Calculated properties

ωB97M-V/C-PCM//B3LYP-D4 run on aqueous-phase scission of the Si-O linkage by F⁻ in the Si(CH₃)₂F-OSiH₃ cluster representing a low-κ organosilicate dielectric, microsolvated by 3 extra waters, 1 mol/L etchant, associative route (remark: this method missed its lab check; the change with temperature is unreliable) finished: log10(k_Eyring/s⁻¹) per bond at 80 °C with 1 mol/L etchant = 0.7
r2SCAN on r2SCAN+rVV10 geometries run on bare NiSi(010), in the setting Pnma, whose b is the shortest axis, Ta atom (bonded to 5 Cl, and to 2 Ni and Si of the surface) of intact adsorbed TaCl5, coverage 0.89 per nm² (remark: the thin slab distorts; the surface is metastable, as it has a lower form; at best metastable, as a reacted form is lower) finished: net Bader charge of the tantalum atom in the ground state = 2.19 e, Bader charge on Ta in the core-hole state, including the charge of the hole = 1.66 e, gain in QTAIM electron population of the adsorbate due to the core hole (exaggerates the charge transfer) = 1.27
RPBE-D3//r2SCAN+rVV10 run on atomic H adsorbed on AlN(10-10), with one NH2 on each top Al and one H on each top N, coverage of 1.08 nm⁻² (remark: not checked against measurements; a self-trapped state could be lower) finished: E_ads (negative for stable adsorption) = -0.60 eV, adsorption energy referenced to half a gas-phase H₂ molecule = 1.68 eV
r2SCAN+rVV10 run on hydrogenated amorphous silicon carbide (a-SiC:H, 42 at.% H, Si₄₀C₄₄H₆₀ cell), reaction Si-CH3 + HF → Si-F + CH4 of one molecule with one Si-CH3 bond, at one 1.85 Å bond picked for a low transition state, with the attacked Si bonded to 4 C, and the leaving C to 3 H and 1 Si at angles of 105°, 111° and 116° to the bond, with the molecule beside it, before it reacts (remark: the glass is a bond-switching model) finished: d(Si–C) between the attacked and leaving atoms = 1.85 Å, Si···F separation of the attacked centre and the guest molecule's F = 3.36 Å, distance between the attacking molecule's fluorine and the transferring hydrogen = 0.96 Å, distance between the leaving C and the transferred H = 4.09 Å
harmonic transition-state theory on r2SCAN+rVV10//rev-vdW-DF2 run on the reaction Ni(tmeda)Cl2* → Ni(CH3N(CH3)CH2CHN(CH3)CH3)Cl2* + H* on Al/Ni-terminated NiAl(110) precovered with 6.1 Cl per nm², 1.64 nm² cell, tmeda: tetramethylethylenediamine (remark: the same calculation in rev-vdW-DF2 missed its lab check on clean surfaces' barriers; the layer rearranges into a higher form than its reference, and a lower one may exist; the search may have missed a lower arrangement of the layer; may be too fast, as any rise to the separated fragments isn't counted; may be bound too weakly, as this method favours another spin) finished: log10 of the forward rate coefficient in s⁻¹ at 200 °C = -9.3, log10 of the forward rate coefficient in s⁻¹ at 300 °C = -5.3, log10 of the forward rate coefficient in s⁻¹ at 400 °C = -2.6, log10 of the reactive sticking probability at 300 °C, assuming no blocking by the layer = -10.6
RPBE//rev-vdW-DF2 run on atomic O adsorbed on Ru(0001) precovered with 2.9 tmm per nm², 1.02 nm² cell, tmm: trimethylenemethane (remark: the same calculation in rev-vdW-DF2 missed its lab check on clean surfaces) finished: formation energy (reference species: H₂O(g), H₂(g)) = 0.15 eV, ΔΔE_ads vs. clean surface (positive = weaker binding) = 0.33 eV
r²SCAN run on zincblende SiGe, complex of substitutional tin on the germanium site and hydrogen at an interstitial site (Sn_Ge–Hᵢ), an ordered alloy, charge -1, C3v symmetry, local vibrational mode: the 3rd highest of 4, mostly of atoms other than the defect's H, degenerate (remark: the cell may be too small) finished: harmonic frequency shift on substituting ³⁰Si for ²⁸Si at a neighboring site 1.61 Å from the defect H atom = -7.3 cm^-1
ωB97M-V/SMD//B3LYP-D4 with no outer waters and a literature proton hydration energy run on protolytic equilibrium [Si(C₆H₅O₂)(OH)₃] ⇌ [Si(C₆H₄O₂)(OH)₃]⁻ + H⁺ in aqueous medium, ligand, in any protonation state: catecholate (remark: this method missed its lab check; the method's mean absolute error on like measurements is 4.1 log units) finished: pKa (25 °C) = 3.1, standard Gibbs energy of reaction (ΔrG°) at 25 °C = 17.9 kJ mol⁻¹
HSE06 (partly with r2SCAN force constants) + T-matrix and Boltzmann transport run on 4H-SiC [P63mc], Ti on Si's site, 4H polytype, quasi-cubic (k) Si site, neutral, 1e20 defects/cm³ (remark: the same calculation in r2SCAN missed its lab check; from a small supercell, whose images affect the defect strongly) finished: mean defect scattering rate of 2 THz phonons = 0.21 ns⁻¹, mean defect scattering rate of 3 THz phonons = 1.2 ns⁻¹, mean defect scattering rate of 4 THz phonons = 5.3 ns⁻¹, mean defect scattering rate of 6 THz phonons = 140 ns⁻¹, mean defect scattering rate of 8 THz phonons = 120 ns⁻¹, mean defect scattering rate of 12 THz phonons = 54 ns⁻¹
LAK on r2SCAN geometries run on amorphous gallium zinc oxide with an atomic Ga:Zn ratio of 2:1, Ga atom (neighbours O at 1.79, 1.83, 1.84 and 1.91 Å; nearest metal Ga at 2.68 Å; 4.39 Å from the defect) at an O vacancy (charge +1; the missing O was bonded to 3 Ga; nearest metals Ga at 1.7 Å, Ga at 2.4 Å, Zn at 3.3 Å, Zn at 3.4 Å and Ga at 3.5 Å) (remark: not checked against measurements; a learned potential made the glass; the isotropic part lacks core polarization; this form is never the stable one in HSE06) finished: Ga-69 isotropic HFCC = 75.5 MHz, ⁶⁹Ga hyperfine tensor principal component with the smallest absolute value = 72.4 MHz, intermediate-magnitude principal value of the ⁶⁹Ga hyperfine tensor = 72.5 MHz, principal value of A(⁶⁹Ga) with the largest magnitude = 81.6 MHz
r²SCAN run on C54-TiSi₂, helium diffusing interstitially, path: the lowest for long-range travel (remark: not checked against measurements) finished: migration energy barrier = 0.26 eV
r2SCAN+rVV10 run on unsupported (201) nanosheet comprising 7 cationic layers of antipolar Pbca-Hf₀.₅Zr₀.₅O₂, indices based on a 10.0 × 5.2 × 5.1 Å unit cell, layered Hf/Zr ordering, bare surfaces (remark: the same calculation in HSE06 missed its lab check; the k-mesh can miss a band edge) finished: IP (bulk VBM, higher-vacuum-level side) = 6.45 eV, ionization energy from the bulk VBM at the surface with the lower vacuum level = 6.41 eV
r2SCAN+rVV10 run on wz-AlN with La on 16.7% of all cation sites, added plane by plane to adjacent (0001) layers, no external stress, supercell composition Al₄₀La₈N₄₈ (remark: this method missed its lab check) finished: square of the thickness-mode electromechanical coupling factor kt = 5.4 %
r2SCAN with HSE06 band edges run on zincblende GaP, substitutional zirconium on the gallium site (Zr_Ga) (remark: less sure for a partly filled d or f shell; this method missed its lab check) finished: (+/0) defect level above the top of the valence band = 1.33 eV, (+/0) defect level below the bottom of the conduction band = 0.93 eV, (0/-) defect level above the top of the valence band = 1.92 eV, (0/-) defect level below the bottom of the conduction band = 0.34 eV
r2SCAN+rVV10 run on clean Cu(111), reaction imidazole → C3H3N2* + H* (by C-H scission), lateral cell area: 0.88 nm² (remark: not checked against measurements) finished: energy change of reaction from isolated reactants to adsorbed products = -1.01 eV
r2SCAN-D4//ωB97X-D3(BJ) run on gas-phase ion-pair formation e⁻ + TaO(OMe) → TaO⁻ + OCH3⁺ (rearranged) + e⁻ (remark: not checked against measurements) finished: thermochemical threshold at 0 K = 11.20 eV